Calculated properties

GGA-PBEsol gives ordered In0.25Ga0.25Al0.5P (space group Cm, no. 8) a mean P-site bond distance (CN = 4) of 2.410 Å.
PET-OMAD-S (machine-learned potential) gives TiTa2WAl8 (space group Imm2) a modulus of rigidity (Hill average) of 58.83 GPa and a Hill-averaged Young's modulus of 153.6 GPa.
optB88-vdW predicts that Cd4SSeTe2 (space group P3m1) (+2% uniaxial strain along [0001]) has an atomic volume of 32.3 A^3/atom.
RPBE gives Cd3SnS2Se2 (space group P3m1) a calculated E_g of 0.98 eV.
GGA-PBE gives Cl1 Na1 an average high-frequency dielectric constant of 2.480, a directionally averaged long-wavelength refractive index of 1.575 and an optical anisotropy Δn (n_e − n_o) of 0.000. As measured, it has an electronic permittivity of 2.25 (Cl1 Na1 structure, square of refractive index) and a refractive index of 1.544 (rocksalt, white light).
GFN1-xTB (tight binding) gives 8H-SiC (uniaxial strain ε = -1.6% along [1-100]) a harmonic average of the effective mass of holes over crystal directions of 0.995 m0. In experiments on unstrained SiC (alpha, wurtzite, P63mc), the hole mass is 1 m_e (300 K).
HSE predicts that a sheet of ZrSnS2Se2 (remark: doubtful) has an ionization energy of 6.70 eV.
GGA-PBE gives Ba7Cr2Al2Ge9 (space group Fmm2) a calculated gap between occupied and unoccupied bands at the sampled k-points (may overestimate the band gap, reported as 0 below 0.1 eV) of 0.00 eV.